Formula  Symmetry  System  Functional  Remark  Result
molybdenum (Mo)  Im-3m, #229  vacancy-assisted beryllium migration, replacing molybdenum, with a molybdenum-site vacancy as its partner  r²SCAN  not checked against measurements  barrier to long-range 3D migration 1.28 eV; E_saddle,max (solute hops) − E_min (solute–vacancy pair) 0.51 eV; solute–vacancy binding energy (positive = attractive) -0.01 eV
diffusion of the pair of substitutional Cl and a vacancy on Co sites along the Σ11 (113)[1-10] symmetric tilt grain boundary in fluorite CoSi2  -  -  r²SCAN  not checked against measurements; a path might leave an antisite behind; a lower path may exist  migration barrier along [1-10] 3.71 eV; migration barrier along [33-2] 4.22 eV; lowest-direction migration energy relative to bulk 0.99 eV; migration barrier in the easiest direction minus the bulk's, plus the segregation energy -1.59 eV
indium monophosphide (InP)  -  migration of the hafnium interstitial, path: the lowest for long-range travel, charge +4  r²SCAN  -  Em 2.48 eV
RuTi  Pm-3m, #221  vacancy-assisted rhenium migration, replacing titanium, with a titanium-site vacancy as its partner  r²SCAN  not checked against measurements; activation energies built on it missed their lab check  barrier to long-range 3D migration 3.77 eV; E_saddle,max (solute hops) − E_min (solute–vacancy pair) 3.77 eV
ruthenium monoaluminide (RuAl)  Pm-3m, #221  vacancy-assisted beryllium migration, replacing aluminum, with an aluminum-site vacancy as its partner  r²SCAN  not checked against measurements; an upper bound; activation energies built on it missed their lab check  barrier to long-range 3D migration 3.20 eV; E_saddle,max (solute hops) − E_min (solute–vacancy pair) 2.57 eV
Mo3Si  Pm-3n  Li migration by the vacancy mechanism, on Mo's site, paired with a vacancy of Mo  RPBE on r²SCAN geometries  not checked against measurements; activation energies built on it missed their lab check  barrier to long-range 3D migration 2.24 eV; E_saddle,max (solute hops) − E_min (solute–vacancy pair) 1.13 eV
NbC  Fm-3m  Zn migration by the interstitial mechanism  optB86b-vdW on r²SCAN geometries  not checked against measurements  barrier to long-range 3D migration 2.15 eV; transition-state solution energy of Zn, highest saddle, vs. elemental bulk Zn 9.24 eV
dititanium nitride (Ti2N)  P42/mnm, #136  vacancy-assisted vanadium migration, replacing titanium, with a titanium-site vacancy as its partner  PBEsol on r²SCAN geometries  not checked against measurements; activation energies built on it missed their lab check  barrier to long-range 3D migration 2.90 eV; E_saddle,max (solute hops) − E_min (solute–vacancy pair) 2.90 eV